Computed values

According to DFT (r2SCAN), Zn₂MnS₃ (space group Cc, No. 9) has a lowest magnon velocity of 0.61 km/s.

At the DFT (r2SCAN) level, TbCoSi (space group Pnma, No. 62) (remark: The state that began with all its spins parallel has moments of quite other sizes, and lies 35 meV per spin above this order in r2SCAN, which is far less than in the model. So its spins don't follow the model, and none of these values can be relied on) shows a lowest magnon velocity of 40 km/s.

According to DFT (r2SCAN), La₃FeAlS₇ (space group P6₃, No. 173) has a lowest magnon velocity of 0.84 km/s.

At the DFT (r2SCAN) level, Ba₂LaCu₃O₆ (space group P4/mmm, No. 123) shows a lowest magnon velocity of 9.9 km/s.

According to DFT (r2SCAN), V₂MoMn (space group P4/mmm, No. 123) has a lowest magnon velocity of 110 km/s.

At the DFT (r2SCAN) level, BiRuO4 (space group P21/c) shows a lowest magnon velocity of 20 km/s.

According to DFT (r2SCAN), Li₂TiVO₄ (space group P2/m, No. 10) has a lowest magnon velocity of 5.3 km/s.

At the DFT (r2SCAN) level, VRhP (space group Pnma, No. 62) (remark: The state that began with all its spins parallel has moments of quite other sizes, and lies 86 meV per spin above this order in r2SCAN, which is far less than in the model. So its spins don't follow the model, and none of these values can be relied on) shows a lowest magnon velocity of 57 km/s.

According to DFT (r2SCAN), Mn₂SiS₄ olivine has a lowest magnon velocity of 2.6 km/s.

At the DFT (r2SCAN) level, Mg14NiCoO16 (space group Pmmm) shows a lowest magnon velocity of 1.1 km/s.

At the DFT (r2SCAN) level, Ba2VO4 (space group I4/mmm) shows a lowest magnon velocity of 0.31 km/s.

According to DFT (r2SCAN), Mg₁₄MnVO₁₆ (space group Pmmm, No. 47) has a lowest magnon velocity of 0.63 km/s.

According to DFT (r2SCAN), MoMnSb (space group F4̄3m, No. 216) (remark: The state that began with all its spins parallel has lost its moments, and lies 5.6 meV per spin above this order in r2SCAN, which is far less than parallel spins do in the model. So its spins don't follow the model, and none of these values can be relied on) has a lowest magnon velocity of 18 km/s.

At the DFT (r2SCAN) level, NiCN₂ (space group P6₃/mmc, No. 194) shows a lowest magnon velocity of 16 km/s.

According to r2SCAN+U, K₂CaEuSb₂ (space group P4̄m2, No. 115) has a lowest magnon velocity of 0.14 km/s.